{"compound": "Sc(Me-amd)Cp2 adsorbed on Al/Sc-terminated Al3Sc(111) precovered with 2.0 Me-amd per nm²", "system": "2.03 nm² cell, Me-amd: N,N'-dimethylacetamidinate", "method": "rev-vdW-DF2", "longest Sc-N bond length in the adsorbate [Å]": 2.19, "longest C-N bond length in the adsorbate [Å]": 1.44, "longest Sc-C bond length in the adsorbate [Å]": 2.60, "longest carbon-carbon bond length in the adsorbate [Å]": 1.51}